Simulation summary

compound, symmetry, functional, result
palladium boride PdB, P2_13, r²SCAN, crystal density 8.47 g/cc; energy above the lowest-energy combination of other phases 452 meV/atom; cohesive energy per atom 4.90 eV atom⁻¹; density of states at the Fermi level 0.15 per eV per atom
samarium cobalt carbide SmCo2C2, I4/mmm, r²SCAN, formation energy -0.11 eV atom⁻¹
intermetallic Pt2CdZn, P4/mmm, r²SCAN, formation energy -0.46 eV atom⁻¹
cesium cadmium germanide Cs2CdGe4, Imm2, r2SCAN+rVV10, total magnetic moment per atom 0.00 Bohr magnetons per atom